DFT results

Task: estimate the PBEsol on r2SCAN+rVV10 geometries result for a free-standing (101) film of 6 cation layers cut from tetragonal (P42/nmc) Hf0.5Zr0.5O2 (indexed on a 3.6 × 3.6 × 5.2 Å cell, Hf and Zr in alternate planes, with 2 H2O taken up on each face, doped with 1 Ti for Hf per 45 Å² cell, dopants in the second cation layer at the face with the higher vacuum level before doping) (remark: the same calculation in r2SCAN+rVV10 missed its lab check; the doped film is only metastable with the dopants in the middle).
Answer: segregation energy ΔE_seg with respect to the slab's middle layers (negative values favour segregation) -0.144 eV per Ti

Q: What does r2SCAN+rVV10 give for a single In adatom at an A step (with a square microfacet) of Zn(0001) (remark: this method missed its lab check on metal adatoms)?
A: The adatom binding energy at the foot of the step, relative to the free atom (negative if bound) is -2.697 eV.